Simulation summary

Formula, System, Functional, Remark, Electron energy at the peak of the ionization cross section [eV]
gaseous MeCH=NH, name: ethanimine, binary-encounter-Bethe (BEB) theory on G0W0 levels//ωB97X-D3(BJ), not checked against measurements, 77
gaseous BH(NMe2), name: (dimethylamido)hydridoboron, binary-encounter-Bethe (BEB) theory on G0W0 levels//ωB97X-D3(BJ), not checked against measurements, 72